Computed values

We ran HISS on a Si monovacancy near the interface between Si2N2O and Si(001) (d = 3.5 Å into Si from interface 1, 4 bonded Si neighbours) (remark: one site in one model; a broken-symmetry spin state; the same calculation in HSE06 missed its lab check) and found that its ε(+1/0) − E_VBM, Si is 0.14 eV.
When RuCl2(CO)3(ads) on RuAl(100) with Al termination and a precoverage of 14.9 Al/nm² (slab area 1.61 × 10⁻¹⁴ cm² per cell) is calculated with optB88-vdW//rev-vdW-DF2 (remark: the same calculation in rev-vdW-DF2 missed its lab check on clean surfaces; the surface itself rearranges; it may split as it lands; an adsorbed state may be short-lived; the layer is metastable; the clean surface's cell may differ in width), the E_ads − E_ads(clean surface), positive if weaker is 0.14 eV.